We ran r2SCAN+rVV10//rev-vdW-DF2 on N(CH3)2 adsorbed on Mo(321) already carrying 7.2 C adatoms per square nanometre (1.67 nm² of surface per periodic cell) (remark: the same calculation in rev-vdW-DF2 missed its lab check on clean surfaces; the surface itself rearranges; the clean surface's cell may differ in width) and found that its change in adsorption energy relative to the clean surface (positive = weaker binding) is -0.38 eV.
When CH3CH2OH on Ru(0001) precovered with C8H12 (1,5-cyclooctadiene) at 1.3 per nm² (1.59 nm² cell, cod: 1,5-cyclooctadiene) is calculated with RPBE//rev-vdW-DF2 (remark: the same calculation in rev-vdW-DF2 missed its lab check on clean surfaces; the clean surface's cell may differ in width; it binds differently on the clean surface), the change in adsorption energy relative to the clean surface (positive = weaker binding) is 0.20 eV.
When Ir(CO)3 adsorbed on Ir(111) already carrying 6.2 CH3C adsorbates per square nanometre (1.61 nm² of surface per periodic cell) is calculated with r2SCAN+rVV10//rev-vdW-DF2 (remark: the same calculation in rev-vdW-DF2 missed its lab check on clean surfaces; the clean surface's cell may differ in width), the change in adsorption energy relative to the clean surface (positive = weaker binding) is 0.64 eV.
When RhCl(PF3)2 adsorbed on Rh(211) precovered with 11.2 B per nm² (1.78 nm² cell) is calculated with RPBE//rev-vdW-DF2 (remark: the same calculation in rev-vdW-DF2 missed its lab check on clean surfaces; the surface itself rearranges; a bond is so stretched that an adsorbate may be little more than its pieces; it may split as it lands; an adsorbed state may be short-lived; the clean surface was searched harder than the layer), the change in adsorption energy relative to the clean surface (positive = weaker binding) is 0.03 eV.